First-principles data

r2SCAN meta-GGA predicts that a (111) slab of spinel tricobalt tetraselenide has a surface formation energy of 0.76 J/m².
When SrBi2Ta2O9 (Cmc21) is measured, the band gap is 3.94 eV (photoconductivity). HSE06 hybrid DFT gives Aurivillius-phase SrBi2Ta2O9 in Cmc21 a computed VBM–CBM gap of 3.75 eV.
r2SCAN meta-GGA predicts that scandium selenite (Sc2(SeO3)3) in P6_3/m, #176 has a magnetic moment of 0.00 μ_B/atom.
HSEsol predicts that Ag2GaBSe4 in I-4, #82 has a heat of formation of -0.36 eV atom⁻¹.
HSE06, as a correction to r2SCAN+rVV10 gives a (0001) slab of sodium lutetium sulfide (NaLuS2) in R-3m, #166 an IP (HSE06) of 3.46 eV and an EA (HSE06) of 0.23 eV.
HSE06 hybrid DFT gives lithium hafnium sulfide (Li4HfS4) in I-42m, #121 a computed VBM–CBM gap of 4.16 eV.
r2SCAN meta-GGA predicts that HfPd intermetallic in Pm-3m, #221 has a density of 13.06 g/cc, a formation energy with respect to competing phases of 87 meV/atom, a cohesive energy of the solid of 5.83 eV atom⁻¹ and a density of states at the Fermi level of 0.83 per eV per atom.
r2SCAN+rVV10 gives a (110) slab of chalcopyrite CuBSe2 in I-42d, #122 an ionization energy of 5.30 eV.
r2SCAN meta-GGA predicts that B2 ScIr in Pm-3m has a magnetic moment of 0.00 μ_B/atom.
a calculation of effective masses (r2SCAN on HSE06's structure, without spin-orbit coupling) gives Zn2SnS4 in I-42m a splitting between the top two valence bands at the VBM of 0.07 eV.
HSE06 hybrid DFT predicts that Cs24Cr7O25(SeO3) in P1, #1 has a heat of formation of -1.65 eV atom⁻¹.
r2SCAN meta-GGA gives a (221) slab of Ti8C3N2 in C2/m, #12 (remark: on (221), next to Ti) an energy of dissociatively adsorbed H2O with adjacent fragments, using the r²SCAN functional of -2.53 eV.